[r2SCAN+rVV10] individual Si atom on the (110) surface of Mo (remark: not checked against measurements): Eb of the adatom relative to the free atom (negative = bound) = -5.824 eV
[hybrid DFT (HSE06)] α-quartz O₂Si in P3₂21, No. 154, Liᵢ, charge 0, spin 1/2, about C1 symmetry, nucleus: O with 2 Si at 1.60 to 1.65 Å, 1.65 Å from the atom with the most spin (remark: this charge is never the stable one; its structure isn't quite that of the measured centre): site-projected net spin of p character (PAW sphere) = 0.013 electrons